With DFT-HSE06, we obtain for B₂Al₃In₃Sb₄As₄ (space group C2) a theoretical band gap of 0.24 eV.
With r2SCAN+SOC, we obtain for intermetallic Y₃ScIn₄ (space group P4/mmm) a density of states within about 0.4 eV of the Fermi level of 0.601 states/eV per atom.
With PET-MAD-S 1.6 (machine-learned potential), we obtain for the (110) intermetallic MgZrPd₂ surface (space group Fm3̄m) (6.9 Å thick film) a surface energy of 1.36 J/m².
With PBEsol+U, we obtain for substitutional vanadium on the zinc site in rock-salt ZnO (12.5% V doping) a net spin moment of the cell of 2.984 μB and a largest spin moment on one atom of 2.683 μB.
With DFT-r2SCAN, we obtain for a (001)-oriented surface of barium palladium silicide BaPdSi (space group P2₁3) (6.6 Å thick film) a surface energy of 0.94 J/m².
With PET-OMat-S (machine-learned potential), we obtain for intermetallic TiCoAl₂ (space group R3̄m) (remark: doubtful: the cell is unstable against strain in DFT) an elastic constant C44 of 45.90 GPa, a Poisson's ratio (Hill average) of 0.341, a longitudinal speed of sound in a polycrystal of 6.028 km/s, a transverse speed of sound in a polycrystal of 2.958 km/s and an elastic Debye temperature of 405.5 K.
Calculations on a neutral palladium vacancy (4-fold site) in intermetallic Sr₂PtPd₃Ga₄ (space group P4̄m2) (30-atom host supercell) with HISS yield a density of states within about 0.4 eV of the Fermi level of 0.381 states/eV per atom.
With r2SCAN+SOC, we obtain for a (112̄0)-oriented surface of sodium lithium lanthanum phosphide NaLi₂LaP₂ (space group P3̄m1) (6.4 Å thick film) (remark: doubtful: it includes the strain energy of another functional's geometry) a surface energy of 1.00 J/m².
With DFT-r2SCAN, we obtain for the (112̄0) intermetallic MgZnGa surface (space group P6̄m2) (13.0 Å thick film) a work function of 4.30 eV.
Calculations on a (111) film of potassium vanadium bromide K₂VBr₆ (film thickness ~12 Å, plane indexed on the ordered lattice, Cs replacing the outermost K atoms) with DFT-HSE06 (remark: doubtful) yield a theoretical band gap of 1.63 eV.
Calculations on substitutional gallium on the zinc site in copper zinc tin oxide Cu₂ZnSnO₄ (space group Pmm2) (1/4 substitution) with HSE12s yield a net spin moment of the cell of 3.001 μB and a largest spin moment on one atom of 0.789 μB.
With r2SCAN+rVV10, we obtain for intermetallic Mg₃Hf₂ZrNi₃ (space group Amm2) a formation energy of -0.15 eV per atom.
Calculations on AlInGa₆Te₆Se₂ (space group Cm) with PET-OMat-S+D3(BJ) (machine-learned potential) yield a formation energy of -0.37 eV per atom.
Calculations on a neutral antimony vacancy (next to 2 Al, 2 Ga and 4 Sb) in Ga₃AlN₂Sb₂ (space group P1) (32-atom host supercell) with r2SCAN+D3(BJ)-ATM yield a density of states within about 0.4 eV of the Fermi level of 0.171 states/eV per atom.
With DFT (LDA), we obtain for intermetallic V₄CoOs₃ (space group Im3̄m) a formation energy of -0.19 eV per atom.
With mBEEF, we obtain for In substituting for Ga in MnRh6Ga (space group Pmmm) (1 in 4) a density of states within about 0.4 eV of the Fermi level of 0.917 states/eV per atom, a net spin moment of the cell of 0.001 μB and a largest spin moment on one atom of 3.603 μB.
Calculations on the (100) Cu₂SiS₃ surface (space group Cmc2₁) (5.4 Å thick film) with DFT-HSE06 yield an ionization potential of 5.97 eV.
Calculations on Ge substituting for Ga in Ti4NiGaN2 (space group P-6m2) (1 in 4) with DFT-PBEsol yield a density of states within about 0.4 eV of the Fermi level of 0.595 states/eV per atom.
Calculations on the (010) SrLaAgSTe₂ surface (space group Cmcm) (7.2 Å thick film) with PET-MAD-S 1.6+D3(BJ) (machine-learned potential) yield a surface energy of 0.68 J/m².
Calculations on substitutional antimony on the phosphorus site in cesium rubidium cadmium phosphide CsRbCd₂P₂ (space group P3̄m1) (1/8 substitution) with DFT (LDA) (remark: doubtful: it includes the strain energy of another functional's geometry) yield a substitution energy of 0.05 eV.
With r2SCAN+rVV10, we obtain for the indium cobalt fluoride InCoF₆ (space group R3̄) a largest spin moment on one atom of 3.212 μB.
With DFT-HSE06, we obtain for a neutral Ag vacancy in NiAgCu5 (space group I4mm) (35-atom cell) a density of states within about 0.4 eV of the Fermi level of 0.298 states/eV per atom.
Calculations on a neutral copper vacancy in Cu₂MnSiSe₄ (space group I4̄2m) (32-atom supercell, elemental reference states) with MACE-MPA-0 (machine-learned potential) yield a formation energy of 0.13 eV.
With DFT-PBEsol, we obtain for the (001) intermetallic Ti₂Co₇ surface (space group Fmmm) (17.4 Å thick film) a density of states within about 0.2 eV of the Fermi level of 1.327 states/eV per atom, a spin polarisation near the Fermi level of -48.44 % and a largest spin moment on one atom of 1.565 μB.
With PET-OMat-S (machine-learned potential), we obtain for intermetallic Mo₂IrCo (space group P4/mmm) a shear modulus (Hill average) of 136.2 GPa, a Young's modulus (Hill average) of 350.5 GPa, an elastic constant C11 of 521.8 GPa, an elastic constant C12 of 101.4 GPa, an elastic constant C13 of 200.1 GPa and an elastic constant C33 of 418.6 GPa.
With r2SCAN+D3(BJ)-ATM, we obtain for a neutral Te-on-Pt antisite in a sheet of PtTeCl2 (32-atom cell) an ionization potential of 6.97 eV.
With MEAM (force field), we obtain for the (110) surface of MnFe3Co (space group Imm2) (7.9 Å film) a surface energy of 1.89 J/m².
With DFT-r2SCAN, we obtain for intermetallic MnFePd₃Ni₃ (space group P4mm) a lattice constant a of 3.758 Å and a lattice constant c of 7.283 Å.
Calculations on a neutral selenium vacancy (site 1 of 2) in ordered CdS₀.₅Se₀.₅ (space group I2₁2₁2₁) (32-atom supercell, elemental reference states) with DFT-PBEsol yield a formation energy of 2.69 eV.
With HSE12s, we obtain for the (100) Cd₃Zn₂Se₂Te₃ surface (space group Imm2) (8.7 Å thick film) an electron affinity of 3.65 eV.
Calculations on NbVO5 (space group P-1) with DFT-r2SCAN yield a theoretical band gap of 1.99 eV.
With DFT-r2SCAN, we obtain for the (010) intermetallic Y₆RhZn₅ surface (space group Cmmm) (7.4 Å thick film) a work function of 3.53 eV.